Computed values

* gaseous Cr(CO)4(PH3)⁻, doublet, anion of: tetracarbonyl(phosphine)chromium: ωB97X-D3(BJ) highest Hirshfeld spin population on one carbonyl ligand 0.22, Hirshfeld spin population on the phosphine ligand 0.09